| Compound | Case | Method | Remark | Result |
|---|---|---|---|---|
| freestanding HfO2 membrane with (100) faces and 6 cation layers, derived from the monoclinic P21/c polymorph | bare | one-shot HSE06 on r2SCAN+rVV10 orbitals and geometries | not checked against measurements | surface energy σ (mean of both faces) 1.83 J/m²; energy above the bulk monoclinic (P21/c) polymorph 516.7 meV per cation |
| amorphous InGaZnO4 surface model (OH coverage = 6.9 nm⁻²) | band of the bend of OH bonded to Ga (the higher in wavenumber of 2 such; one mode per cell), 1.2 nm² cell | rev-vdW-DF2 | such values missed their lab check in r2SCAN+rVV10; one small patch, and a learned potential made the glass | harmonic vibrational frequency 867 cm⁻¹ |
| β-Si3N4(0001) with 6.0 NH2/nm² and 6.0 NH/nm² | band of the bend of CH bonded to two C and Hf (the 5th highest in wavenumber of 5 such; 3 modes per cell) at the reacting site after the step N-H* + HfCp(NMe2)3 → N-Hf(C5H5)(NMe2)2* + HNMe2, 1.5 nm² cell | GGA-PBEsol | such values missed their lab check in r2SCAN+rVV10; the product may have lower forms | harmonic band position averaged over modes with intensities as weights 786 cm⁻¹ |
| gaseous SiH2(OMe2)⁺ | doublet, cation of: (dimethyl ether)dihydridosilicon | ωB97X-D3(BJ) | - | Hirshfeld partial charge on silicon 0.48 e; Hirshfeld charge q per single-atom H ligand on the central Si -0.02 e; Hirshfeld charge on the dimethyl ether ligand 0.56 e; spin population (Hirshfeld) of the silicon atom 0.79; Hirshfeld spin population per terminal H on the central Si 0.06; Hirshfeld spin population on the dimethyl ether ligand 0.08 |
| bare Ru(0001) slab | HfCl4 adsorbed on a full inhibitor layer of butylphosphonic acid (bound by BuPO3H2 → PC4H10O3* + ½ H2; 5.7 per nm²), less one molecule per cell,, 1.57 nm² cell | r2SCAN+rVV10 | the reference layer relaxed to a lower form | shortest hafnium–hydrogen distance, from the molecule to an inhibitor 3.07 angstrom; h(Hf) of the precursor above the uppermost heavy atom of the unperturbed layer 2.3 angstrom; net Bader charge of the adsorbed molecule -0.05 e |
| amorphous SiO2 with 4.1 OH per nm² | reaction O-H* + MoO2Cl2 → O-MoO2Cl* + HCl at a full inhibitor layer of acetic acid (bound by AcOH + OH* → C2H3O2* + H2O; 3.4 per nm²), less one molecule per cell,, 1.45 nm² cell, gas at 10 Pa | transition-state theory on rev-vdW-DF2//r2SCAN+rVV10 | not checked against measurements; one patch of a glass that a learned potential made; the separated products may be too high; the slab has a lower form; with estimated vibrations | Arrhenius activation energy for desorption of the gaseous product at 400 °C 0.30 eV; log10 of the rate coefficient for desorption of the gaseous product in s⁻¹ at 400 °C 13.1 |
| Si(100)-(2×1):Cl with one Cl per dimer atom | reaction SiH4 → SiH3* + H* (opening one of the surface's Si-Si bonds), 1.18 nm² cell, gas at 10 Pa | transition-state theory on HSE06-D3(BJ)//r2SCAN+rVV10 | r2SCAN+rVV10 missed its lab check on sticking probabilities; with estimated vibrations | log10 of the surface reaction rate constant relative to the adsorbed state, k in s⁻¹, T = 250 °C -11.2 |
| a free-standing (011) film of 8 cation layers cut from polar orthorhombic (Pca21) ZrO2 | polar axis c, with 3 H2O taken up on each face per 38 Å² cell | r2SCAN on r2SCAN+rVV10 geometries | the same calculation in r2SCAN+rVV10 missed its lab check; includes the effect of the field from its faces' net charge; rough, as the bare film leaves this phase | average adsorption energy E_ads per H2O molecule, referenced to the clean slab (negative if favourable) -1.040 eV |
| CH2CHCCH adsorbate on Mo(110) | - | optB88-vdW//rev-vdW-DF2 | the same calculation in rev-vdW-DF2 missed its lab check | E_ads (negative if bound) -4.64 eV; formation energy referenced to gas-phase CH4 and H2 2.16 eV |
| electron-induced dipolar dissociation (DD) of an isolated ZnS molecule into Zn⁺ and S⁻ | - | B2GP-PLYP-D3(BJ)//ωB97X-D3(BJ) | not checked against measurements | minimum energy thermochemically required for the reaction at 0 K 8.63 eV |
| the reaction CH2CH(CH2)O* → CH2CH(CH)O* + H* on Ir(111) | - | harmonic transition-state theory on optB88-vdW//rev-vdW-DF2 | the same calculation in rev-vdW-DF2 missed its lab check on barriers | log10 k_fwd (s⁻¹) at 200 °C 4.6; log10 k_fwd (s⁻¹) at 300 °C 6.1; log10 k_fwd (s⁻¹) at 400 °C 7.2; 300 °C reverse rate constant per site at unit coverages, log10(k/s⁻¹) 9.0 |
| otherwise H-terminated 4H-SiC(0001) with bilayer steps | reaction PH3(g) → PH2* + H* (dissociative adsorption; PH2 goes to the Si atom and H to the C atom) at an atom of a step's edge and the lower terrace's nearest (bare C and bare Si), 2.62 nm² cell | r2SCAN+rVV10 | - | ZPE correction to the activation barrier, relative to the adsorbed state -0.04 eV; zero-point energy correction to the transition-state energy relative to the separated reactants 0.09 eV; change in the pre-reaction adsorption energy on including ZPE 0.13 eV; ZPE correction to the reaction energy, separated reactants → product 0.17 eV |
| adsorbate-free AlN(10-10) | etch step *AlCl2 + HCl(g) → *AlCl2-Cl + H (on 1 N) (HCl splitting its H-Cl bond; once the site has reacted with 2 HCl), 0.93 nm² cell | r2SCAN+rVV10 | the reference surface relaxed to a lower form; the saddle covers only a later part of the step; the site starts with other ligands than the equation's | Al-Cl distance at the transition state (a bond that the reaction forms) 2.49 Å; chlorine–hydrogen separation in the transition state for the bond that breaks 2.98 angstrom |
| the bcc Mo(110) / about 10 Å of melt-quenched TiN / bcc Mo(110) junction | the lowest in energy of 3 small samples, listed from the bottom up, close-packed rows parallel | RPBE | the same calculation in r2SCAN missed its lab check; a learned potential made the glass; the film has reacted with the leads | rigid W_sep at the weakest rigid cut 4.00 J/m²; relaxed work of separation at the weakest rigid cut 2.56 J/m²; rigid W_sep of the interface between lower Mo and TiN 5.78 J/m²; unrelaxed work of separation of the TiN/upper Mo interface 4.21 J/m² |
| amorphous Al2O3 film surface with an areal OH density of 7.2/nm² | reaction O-H* + MoCl5 → O-MoCl4* + HCl at a full inhibitor layer of butyltrihydroxysilane (bound by Si(nBu)(OH)3 + OH* → SiC4H11O3* + H2O; 3.6 per nm²), less one molecule per cell,, 1.11 nm² cell, gas at 10 Pa | transition-state theory on HSE06-D3(BJ)//r2SCAN+rVV10 | not checked against measurements; a product has no bond to the surface, and might desorb; an unconfirmed saddle; one patch of a glass that a learned potential made; the reference layer relaxed to a lower form; the slab has a lower form; with estimated vibrations | log10(k_rev/s⁻¹) at 400 °C 10.8 |
| bare Cu(111) slab | SiH2I2 adsorbed, 0.88 nm² cell | r2SCAN+rVV10 | the adsorbed molecule has a nearly broken bond | d_min(Si_molecule–Cu_surface) 2.38 angstrom; d_min(I_molecule–Cu_surface) 2.66 angstrom; largest Si-I bond stretch on adsorption 22 %; net Bader charge of the adsorbed molecule -0.34 e |
| HCN adspecies on the Si-terminated (011) surface of PtSi (cell axes b < a < c) | - | detailed balance with unit sticking on optB88-vdW//rev-vdW-DF2 | the same calculation in rev-vdW-DF2 missed its lab check on binding energies | lg(k_des/s⁻¹) at T = 200 °C 5.2; lg(k_des/s⁻¹) at T = 300 °C 7.2; lg(k_des/s⁻¹) at T = 400 °C 8.6 |